Simulation summary

| crystal | space group | functional | result |
|---|---|---|---|
| Mg2Cd2Zn2Se3S3 | P1, triclinic | HISS | hole effective mass (harmonic mean over directions) 0.440 mₑ; mixing enthalpy with respect to Cm MgCdZnSe3 and Cm MgCdZnS3 2.029 meV/atom |
| Be5STe4 | R3m | PBEsol | hole effective mass (harmonic mean over directions) 0.307 mₑ |
| MgZn2STeSe | C2, monoclinic | LDA | hole effective mass (harmonic mean over directions) 0.332 mₑ; mixing enthalpy with respect to Imm2 MgZn2SSe2 and Imm2 MgZn2STe2 6.56 meV/atom |
| BaWS4 | I41/a | r2SCAN | hole effective mass (harmonic mean over directions) 1.412 mₑ |